First-principles data

Formula, Symmetry, Functional, Remark, Result
Co2Zr3Hf2, "C2/m, no. 12", r2SCAN, -, average QTAIM atomic volume of Hf 19.8 Å3; average QTAIM atomic volume of Zr 17.7 Å3; average QTAIM atomic volume of Co 20.9 Å3
SmKHP3O10, "P-1, no. 2", r2SCAN shifted to the HSE06 gap, -, refractive index in the long-wavelength limit 1.60; electronic dielectric constant 2.55; real part of the complex refractive index at 589 nm 1.61; birefringence in the long-wavelength limit 0.021; 589 nm birefringence 0.022; Abbe number (νd) 77
MnTl2Cl6, "Fm-3m, no. 225", r2SCAN+U+rVV10, -, electron band mass 1.10 mₑ
perovskite KCoF3, Pm-3m, r2SCAN+U, -, "density of states effective mass for electrons 38 mₑ; effective density of states in the conduction band at room temperature 6e+21 per cm³; energy distance to the next-lowest conduction band with the same spin orientation 0.83 eV; effective mass of holes 13 mₑ; m*_DOS,h 21 mₑ; NV (300 K) 2.4e+21 per cm³"
ordered CaAuSb0.5P0.5, "P3m1, no. 156", r2SCAN, "metallic, and in good metals electrons carry most of the heat", "Pugh ratio (K/G) 2.08; speed of longitudinal sound waves 3.72 km s⁻¹; transverse elastic wave velocity vt 2.01 km s⁻¹; vm 2.24 km s⁻¹; TD 234 K; κph,min 0.53 W/(m K)"
InIrLa3, "Cmmm, no. 65", r2SCAN, -, calculated VBM–CBM gap 0.00 eV
Sn3TeSe3, "P21/m, no. 11", r2SCAN+rVV10, -, average QTAIM atomic volume of Sn 22.0 Å3; average QTAIM atomic volume of Te 34.3 Å3; average QTAIM atomic volume of Se 34.9 Å3
Zn3Y2Ge, "Fmmm, no. 69", r2SCAN, -, per-atom electron population of the occupied Ge(4p) states 3.6; occupied Ge 4p band centre relative to EF -2.76 eV